Calculated properties

- BaSi6N8 in Imm2, -1% biaxial strain in the (100) plane: DFT (PBE) hole effective mass (harmonic mean over directions) 1.860 m₀, energy relative to the unstrained structure 2.837 meV per atom, average in-plane normal stress (+ tensile, − compressive) -3.616 GPa